| Compound | Case | Method | Surface energy per unit area [J m⁻²] |
|---|---|---|---|
| half-Heusler BiLaPd | (100) surface | r²SCAN+rVV10 | 1.01 |